DFT results

* Ga₄NP₂As (space group I4̄2m), shear strain of +5.4% between the [110] and [001] directions: HSE06 average nearest-neighbour interatomic distance 2.132 angstrom, d_min(N–first shell) 1.980 angstrom, maximum distance from N to its first-shell neighbors 2.019 angstrom
* YScGe2 (space group Amm2): HSE06 (remark: doubtful: it includes the strain energy of another functional's geometry) formation energy from the elements -0.92 eV/atom
* Al₂InNAs₂ (space group I4̄m2), biaxially strained by +1% in the (001) plane: PBEsol (remark: without LO-TO splitting) ω_max(Γ) 423 cm^-1
* fluorite-type CoSi2 (space group Fm-3m), -1% biaxial strain in the (111) plane: r2SCAN+rVV10 electronic density of states near the Fermi level (within about 0.2 eV) 0.320 states/eV per atom, average Fermi velocity 7.841 10⁵ m/s, direction-averaged Drude plasma frequency 6.632 eV, free-carrier plasma energy in the ab plane 6.662 eV, Drude ħω_p (c-axis component) 6.570 eV, orientation-averaged ρλ product 9.239 10⁻¹⁶ Ω m²; vs observed: unstrained CoSi2 (Fm-3m): plasma energy = 5.8 eV (optical)
* Be₃HgS₃Se (space group R3m): PET-OMAD-S (machine-learned potential) c44 38.19 GPa, νH 0.269, longitudinal wave velocity of the polycrystalline aggregate 5.176 km s⁻¹, polycrystalline transverse sound velocity 2.909 km s⁻¹, Debye temperature derived from elastic moduli 373.2 K
* lead cadmium zinc selenide (PbCd₂ZnSe₄) (space group Pm): PET-MAD-S 1.6 (machine-learned potential) formation energy from the elements -0.67 eV/atom
* AlIn₃As₂P₂ (space group Cmm2): PBEsol+D3(BJ) computed bandgap 0.79 eV
* Al₂GaAs₂Sb (space group Imm2): PET-OMAD-S (machine-learned potential) formation energy from the elements -0.29 eV/atom